DFT results

| Crystal | Symmetry | Theory | Enthalpy of formation [eV per atom] |
|---|---|---|---|
| Sc4CPSe2 | P2/m | r2SCAN | -1.59 |
| BaNi4Si12 | Im-3 | r2SCAN | -0.08 |
| Ac3SiSe2 | Immm | r2SCAN+rVV10 | -1.77 |
| La4GeAsSe2 | P2/m | r2SCAN+rVV10 | -1.91 |
| Ca2RhCuIn | Imm2 | r2SCAN | -0.43 |
| NiAuAs2 | P-3m1 | r2SCAN | -0.08 |
| Tl3CuCd2F9 | C2/m | r2SCAN | -2.13 |
| Ca2Ag2Ga3 | C2/m | r2SCAN | -0.36 |
| Sc13Sn2 | P-1 | r2SCAN | -0.19 |
| Rb2Mg3O4 | C2/c | r2SCAN | -2.31 |
| LiAg3Cl6 | Cmmm | r2SCAN | -0.81 |
| La3GeSe2 | Immm | r2SCAN+rVV10 | -1.93 |
| K3Na2TlF9 | P-3m1 | r2SCAN | -2.51 |
| Ba3WN4 | Pmn21 | r2SCAN | -1.05 |
| Sr3LaAl3TaO12 | Cmmm | r2SCAN | -3.29 |
| Ti3CNS | P-3m1 | r2SCAN | -1.52 |